Simulation summary

DFT-HSE06 run on Cd6S5Se (R3), Vac_S^{×} (site 3 of 3), 24-atom cell finished: average outward displacement of the defect's nearest neighbors = -0.335 Å, maximum host-atom displacement Δr_max = 0.386 Å